Calculated properties

Tm(SeO3)Cl (Pnma) was studied in DFT-r2SCAN, where its first moment of the normalized thulium partial phonon density of states equals 132 cm-1, its first moment of the normalized selenium partial phonon density of states equals 260 cm-1, its first moment of the normalized chlorine partial phonon density of states equals 149 cm-1 and its first moment of the normalized oxygen partial phonon density of states equals 439 cm-1.